the reaction MoO2I2* → MoO2I* + I* on Mo(110) precovered with 8.9 C per nm² (1.12 nm² cell) was studied in harmonic transition-state theory on r²SCAN+rVV10//rev-vdW-DF2 (remark: the same calculation in rev-vdW-DF2 missed its lab check on clean surfaces' barriers; the layer has a lower arrangement that the search missed; the surface itself rearranges; the layer rearranges into a higher form than its reference, and a lower one may exist; may include a further rebuilding of the surface), where its log10 of the reactive sticking probability at 300 °C, assuming no blocking by the layer equals 0.0. the reaction Ru(cymene)(tmm)* → Ru(cyclo[C(CH(CH3)2)CHCHC(CH2)CHCH])(tmm)* + H* on Ru(0001) precovered with 10.1 H per nm² (1.59 nm² cell, cymene: p-cymene, tmm: trimethylenemethane) was studied in harmonic transition-state theory on r²SCAN+rVV10//rev-vdW-DF2 (remark: the same calculation in rev-vdW-DF2 missed its lab check on clean surfaces' barriers; the search may have missed a lower arrangement of the layer; any barrier to entering the layer is left out; may be too fast, as any rise to the separated fragments isn't counted), where its log10 of the reactive sticking probability at 300 °C, assuming no blocking by the layer equals 0.0.